First-principles data

compound & symmetry & case & theory & remark & result \\
\hline
monoclinic cadmium mercury telluride Cd₂HgTe₃(010) slab & Cc, #9 & thickness t = 13.8 Å & HISS & - & valence band maximum below the vacuum level 5.9 eV \\
monoclinic GaIn₃PSb₃(010) slab & Cm, #8 & thickness t = 8.8 Å & PBEsol & - & surface energy 0.5 J m-2 \\
monoclinic La₅Pt₂ intermetallic & C2/c, #15 & - & PET-OMAD-S (machine-learned potential) & - & mean atomic volume 29 Å^3/atom \\
AmOCl & P4/nmm & (101) surface, 6.8 Å film & HSE06 & doubtful & theoretical band gap 2.6 eV \\
monoclinic La₃FeAu intermetallic & C2/m, #12 & - & MACE-MPA-0 (machine-learned potential) & - & mean atomic volume 29 Å^3/atom \\
monoclinic tungsten arsenide WAs₂(010) slab & C2/m, #12 & thickness t = 6.6 Å & r2SCAN & - & theoretical band gap 0.0 eV \\
triclinic Mn₂Ca₂O₂SSe & P1, #1 & Al at the Mn position (Al_Mn) (9-fold site), 1/8 substitution & r2SCAN & - & total spin moment ms of the cell 4 μB; maximum spin magnetic moment on a single atom 4.020 μB \\
tetragonal Ti₄Ag₃ intermetallic & I4/mmm, #139 & - & PBEsol & - & B0 123 GPa \\
AlB2-type TiB₂ & P6/mmm, #191 & Bi at the Ti position (Bi_Ti), 1/8 substitution & r2SCAN & - & electronic density of states near the Fermi level (within about 0.4 eV) 0.217 states/eV per atom \\
hexagonal strontium cobalt boride SrCo₃B₂ & P6/mmm, #191 & neutral vacant B site (Va_B), 36-atom simulation cell & r2SCAN & - & electronic density of states near the Fermi level (within about 0.4 eV) 0.486 states/eV per atom \\
orthorhombic silver aluminum sulfide AgAlS₂(100) slab & Pna2₁, #33 & thickness t = 16.4 Å & PBEsol & - & valence band maximum below the vacuum level 6.0 eV \\
Na5Cl4Br & C2/m & (010) surface, 6.0 Å film & r2SCAN & - & electron affinity χ 1.6 eV \\